First-principles data

We ran HSE on the point defect Hg_Si in 4H-SiC (P6_3mc) (4H polytype, charge -1, spin 1/2, on the hexagonal site of Si, about C1 symmetry, nucleus: Si with 4 C at 1.85 to 1.90 Å, 5.01 Å from the atom with the most spin) (remark: rough, as it's sensitive to the k-mesh; the isotropic part lacks core polarization) and found that its isotropic ²⁹Si hyperfine coupling a is 15.5 MHz and its axial ²⁹Si hyperfine coupling b (A∥ = a + 2b) is -1.41 MHz. When the reaction Si-H + H2 → Si-H + H2 of one molecule with one Si-H bond in hydrogenated amorphous silicon carbonitride (a-SiCN:H, 21 at.% H, Si46N32C26H28 cell) (one representative 1.46 Å bond, attacked Si coordinated by 1 H and 3 N, leaving H by 1 Si) is calculated with r2SCAN+rVV10 (remark: this method missed its lab check on reaction energies; the glass is a bond-switching model; this glass's gap and easiest reactions may be those of defects; an exchange, so it measures only a rearrangement of the glass), the reaction energy (from the free gas and the empty glass, with the by-product removed to the gas, negative if favourable) is 0.00 eV. We ran PBEsol ΔSCF on r2SCAN+rVV10 geometries on a surface Ge atom (bonded to H and 2 Ge, and to Al of the adsorbate; 0.3 Å above the adsorbate-free surface's top heavy atom) beside reacted Al(NMe2)3 (inserted into a surface Ge-Si bond) on Si0.5Ge0.5(100)-(2×1):H with one H per dimer atom (coverage 0.82 × 10¹⁴ cm⁻²) (remark: its lab check passed, but had no case like this; one random arrangement of the alloy; a 3p hole stands in for the 3d one; other products may be lower) and found that its core-level Ge 3d5/2 binding energy (from the vacuum level of the adsorbate-free surface, calibrated to one measured line) is 33.48 eV and its core-level Ge 3d5/2 binding-energy shift (relative to the substrate's own line) is -0.21 eV. When vacancy-assisted In migration in VN (P-6m2) (In substituting for N together with an N vacancy as the initial state, whose lowest-energy solute-vacancy complex places In on an V site) is calculated with RPBE on r2SCAN geometries (remark: not checked against measurements; a structure wasn't relaxed in its final electronic state; an upper bound; activation energies built on it missed their lab check), the migration barrier (within the (001) plane) is 3.40 eV, the upper bound on the migration barrier (in all three dimensions) is 3.68 eV and the top of the highest hop in which the guest moves (above the lowest guest-vacancy pair) is 1.89 eV.